Computed values

| Compound | Space group | Case | Method | WF [eV] |
|---|---|---|---|---|
| Ti2IrSi2 | P4/mbm | (100) surface, 9.1 Å thick layer | r2SCAN | 4.25 |
| TiPdGe | P63mc | (11-20) surface, 6.3 Å thick layer | PBEsol | 4.73 |
| ZrFeSb | P63mc | (11-20) surface, 10.8 Å thick layer | HSE06 | 4.02 |
| Sc5S2 | C2/c | (001) surface, 12.4 Å thick layer | HSE06 | 3.36 |